{"compound": "In5AlN6", "space_group": "No. 146", "method": "HSE", "theoretical smallest direct gap [eV]": 1.290}
{"compound": "ordered Hf0.5Zr0.5O2", "space_group": "No. 115", "system": "-1% isotropic strain within the (001) plane", "method": "r2SCAN+rVV10", "theoretical smallest direct gap [eV]": 4.992}
{"compound": "thortveitite-type In2Ge2O7", "system": "uniaxial strain ε = +1.2% along [001]", "method": "HSEsol", "theoretical smallest direct gap [eV]": 3.681, "measured": "unstrained In2Ge2O7 (C2/m): band gap = 4.43 eV"}
{"compound": "ordered Cs0.25Rb0.75H", "space_group": "No. 221", "system": "uniaxial strain ε = +0.75% along [110]", "method": "HSE06@PBE", "theoretical smallest direct gap [eV]": 3.366}
{"compound": "ordered Ge0.5Si0.5O2", "space_group": "No. 65", "system": "+1.6% isotropic strain within the (001) plane", "method": "PBE+SOC", "theoretical smallest direct gap [eV]": 2.884}
{"compound": "HfTiS4", "space_group": "P-3m1", "method": "HSE", "theoretical smallest direct gap [eV]": 1.274}
{"compound": "ordered W0.5Mo0.5S0.5Se1.5", "space_group": "No. 156", "method": "PBE+D3(BJ)", "theoretical smallest direct gap [eV]": 1.276}
{"compound": "HfSnO4", "space_group": "No. 74", "method": "HSE06@PBE", "theoretical smallest direct gap [eV]": 4.060}